First-principles data

Compound & Space group & System & Theory & Remark & Result \\
\hline
cubic Ir & Fm-3m & Al solute substituting for Ir at the edge dislocation with Burgers vector 1/2⟨110⟩, Burgers vector b = 1/2⟨110⟩, ξ = ⟨112⟩, glide on (111), linear defect density of 1 per 9.4 Å & RPBE on PBEsol geometries & the same calculation in r2SCAN missed its lab check in other metals & defect–dislocation interaction energy, with attraction counted as positive 0.45 eV \\
cubic Si & Fd-3m & La interstitial at the interstitial-type Frank partial dislocation, Burgers vector 1/3⟨111⟩, line along ⟨110⟩, fault plane (111), core structure: 5/7 ring, with every atom fourfold, one defect per 15.4 Å of line & r2SCAN meta-GGA & this method missed its lab check & segregation energy to the dislocation for charge state +1, sign chosen so that positive means attraction 3.73 eV; segregation energy to the dislocation for charge state 0, sign chosen so that positive means attraction 3.76 eV \\